First-principles data

CsRb3Au4 (P4/mmm), P4/mmm order with 33% unlike pairs; PET-OMAD-S (machine-learned potential); ΔE relative to the Im-3m configuration -1.299 meV atom⁻¹